Simulation summary

| Formula | Symmetry | Case | Theory | Result |
|---|---|---|---|---|
| AuPd | R-3m, no. 166 | -1% biaxial strain in the (10-10) plane | DFT (PBE) | theoretical band gap 0.00 eV |
| Zr5CN4 | R-3m | at 4 GPa | PET-MAD-S 1.6 (machine-learned potential) | cell volume per atom 12.1 Å³/atom |
| NbTa3C4 | Cmmm, no. 65 | - | MACE-MPA-0 (machine-learned potential) | formation energy -0.62 eV atom⁻¹ |
| TiLaO2Te | P4/mmm, no. 123 | - | SevenNet-l3i5 (machine-learned potential) | cell volume per atom 18.9 Å³/atom |